Compound; Space group; System; Theory; Calculated energy band gap [eV]
MoRh3Zn2 (110) surface; P4/mmm; thickness t = 6.0 Å; HSE06; 0.00
AgAl2Cu4; -; (100)-oriented film, approximately 8 Å thick, indexed in the ordered unit cell, with Rh on the outermost Ag sites; optB88-vdW; 0.00